First-principles data

Compound	Space group	Functional	Volume per atom [A^3/atom]
monoclinic CoGe	C2/m	PBE	13